- orthorhombic Al2VO4 [Imma]: r²SCAN shear elastic modulus 110 GPa, elastic modulus 283 GPa
- orthorhombic Cu2Au5Al [Pbam]: r²SCAN shear elastic modulus 29 GPa, elastic modulus 82 GPa
- rhombohedral MnAl8B18 [R-3m]: r²SCAN shear elastic modulus 124 GPa, elastic modulus 307 GPa
- HfV(BO3)2 [R-3]: r2SCAN+U shear elastic modulus 81 GPa, elastic modulus 209 GPa
- cubic Co7Pt [Fm-3m]: r²SCAN shear elastic modulus 100 GPa, elastic modulus 259 GPa
- hexagonal Y2ZrNi3Si3 [P-6m2]: r²SCAN shear elastic modulus 67 GPa, elastic modulus 170 GPa
- Heusler Pd2MnAl [Fm-3m]: r²SCAN shear elastic modulus 40 GPa, elastic modulus 111 GPa
- trigonal HgGaAsTe [P3m1]: r²SCAN shear elastic modulus 23 GPa, elastic modulus 60 GPa
- hexagonal Cr4GaC2As [P6_3/mmc]: r²SCAN shear elastic modulus 91 GPa, elastic modulus 227 GPa
- orthorhombic CsBa3PbBi [Pmc2_1]: r2SCAN+rVV10 shear elastic modulus 9 GPa, elastic modulus 22 GPa
- double perovskite neodymium magnesium titanate: r²SCAN shear elastic modulus 92 GPa, elastic modulus 234 GPa
- tetragonal NiIrO4 [P-42_1m]: r2SCAN+U shear elastic modulus 91 GPa, elastic modulus 235 GPa
- orthorhombic Zr6O2N [Pnnm]: r²SCAN shear elastic modulus 104 GPa, elastic modulus 259 GPa
- rhombohedral SrSn6 [R-3m]: r2SCAN+rVV10 shear elastic modulus 23 GPa, elastic modulus 59 GPa
- orthorhombic YFeIr [Cmcm]: r²SCAN shear elastic modulus 61 GPa, elastic modulus 160 GPa
- hexagonal Ta2Co3Ge [P6_3/mmc]: r²SCAN shear elastic modulus 109 GPa, elastic modulus 280 GPa
- rhombohedral Ti9N [R-3m]: r²SCAN shear elastic modulus 40 GPa, elastic modulus 105 GPa
- Hf2O3 [P42/nmc]: r²SCAN shear elastic modulus 136 GPa, elastic modulus 348 GPa
- tetragonal Ni2MoO5 [I4_1/amd]: r2SCAN+U shear elastic modulus 50 GPa, elastic modulus 132 GPa
- RhVO4 [Cmcm]: r²SCAN shear elastic modulus 56 GPa, elastic modulus 143 GPa
- tetragonal Sc2FeCoRu2Sb2 [P-4m2]: r²SCAN shear elastic modulus 95 GPa, elastic modulus 240 GPa
- hexagonal Os2Si [P6_3/mmc]: r²SCAN shear elastic modulus 155 GPa, elastic modulus 401 GPa
- tetragonal ZnBeBPN4 [I-4]: r²SCAN shear elastic modulus 184 GPa, elastic modulus 445 GPa
- monoclinic Fe2TcO5 [C2/c]: r2SCAN+U shear elastic modulus 83 GPa, elastic modulus 219 GPa
- monoclinic cobalt(II) telluride (CoTe) [C2/m]: r²SCAN shear elastic modulus 15 GPa, elastic modulus 36 GPa
- cubic RbAcTe2 [Fm-3m]: r2SCAN+rVV10 shear elastic modulus 22 GPa, elastic modulus 57 GPa
- monoclinic Ga4VO8 [C2/m]: r2SCAN+U shear elastic modulus 81 GPa, elastic modulus 210 GPa
- tetragonal molybdenum monoxide (MoO) [P-4m2]: r2SCAN+U shear elastic modulus 88 GPa, elastic modulus 224 GPa
- monoclinic ZnWO3 [C2/c]: r2SCAN+U shear elastic modulus 68 GPa, elastic modulus 184 GPa
- monoclinic TiVO4 [C2/m]: r2SCAN+U shear elastic modulus 108 GPa, elastic modulus 272 GPa
- Tl2Hg3Cd5Te9 [Cm]: r2SCAN+rVV10 shear elastic modulus 12 GPa, elastic modulus 32 GPa
- tetragonal ordered Ta0.5Nb0.5Ru [I4/mmm]: r²SCAN shear elastic modulus 67.5 GPa, elastic modulus 186 GPa